First-principles data

Formula & Symmetry & Method & Resistivity rise at 300 K [% per K] & Resistivity at 77 K [μΩ cm] & Resistivity of 8nm wire along best of three axes at 300 K [μΩ cm] & Current weighted mean free path at 300 K [nm] & Drude lifetime at 300 K [fs] & Electronic thermal conductivity by Wiedemann Franz at 300 K [W/(m K)] \\
\hline
W$_2$NiB$_2$ & Immm, orthorhombic & DFT (r2SCAN) & 0.41 & 2.7 & 42 & 8.3 & 17 & 31 \\
cubic platinum dibismuthide & - & DFT (r2SCAN) & 0.34 & 4.8 & 65 & 16 & 19 & 33 \\
Ni$_2$AlSi & P6$_3$/mmc, hexagonal & DFT (r2SCAN) & 0.40 & 0.55 & 15 & 20 & 25 & 130 \\
Ti$_7$TaC$_8$ & Fm$\bar{3}$m, cubic & PBEsol+SOC & 0.54 & 0.67 & 25 & 13 & 19 & 52 \\
La$_3$Pd$_3$Ge & Imm2, orthorhombic & DFT (r2SCAN) & 0.34 & 16 & 79 & 4.0 & 8.8 & 10 \\
Ta & Im-3m & DFT (r2SCAN) & 0.35 & 2.7 & 20 & 3.4 & 4.4 & 51 \\
Ta3B2 & P4/mbm & DFT (r2SCAN) & 0.42 & 0.98 & 20 & 17 & 23 & 79 \\
ThCoGa & P-62m & DFT (r2SCAN) & 0.35 & 11 & 49 & 3.1 & 8.5 & 13 \\
TaW & Cm, monoclinic & DFT (r2SCAN) & 0.36 & 1.4 & 17 & 10 & 13 & 82 \\
HfTi$_3$N$_4$ & Pm$\bar{3}$m, cubic & DFT (r2SCAN) & 0.41 & 2.2 & 26 & 3.1 & 3.9 & 34 \\
ditantalum silicide & I4/mcm, tetragonal & DFT (r2SCAN) & 0.36 & 6.0 & 39 & 5.2 & 10 & 21 \\
YAu$_2$Si$_2$ & I4/mmm, tetragonal & DFT (r2SCAN) & 0.36 & 3.3 & 35 & 10 & 11 & 41 \\
Hf$_2$V$_3$Co & R$\bar{3}$m, rhombohedral & PBEsol+SOC & 0.37 & 5.9 & 53 & 4.6 & 15 & 16 \\
Pt5HgP & P4/mmm & PBEsol+SOC & 0.35 & 4.3 & 40 & 9.7 & 16 & 34 \\
Y$_2$RhSi$_3$ & P6$_3$/mmc, hexagonal & DFT (r2SCAN) & 0.38 & 4.4 & 65 & 11 & 17 & 21 \\
LaPtSn & P-62m & PBEsol+SOC & 0.34 & 11 & 43 & 10 & 22 & 14 \\